DFT results

- α-cristobalite SiO<sub>2</sub>(101) surface with 4.9 single silanol groups per nm², band of the bend of OH bonded to Si (mixed with the bend of OH bonded to Ge; the higher in wavenumber of 2 such; one mode per cell) at the reacting site before the step Ge-O-H* + HfCl4 → Ge-O-HfCl3* + HCl (earlier: GeCl4 binds at O-H and loses Cl as HCl, then H2O replaces the grafted group's Cl with OH, releasing HCl (three times)), 1.6 nm² cell: r2SCAN+rVV10 weight of the assigned motion in the band 54 %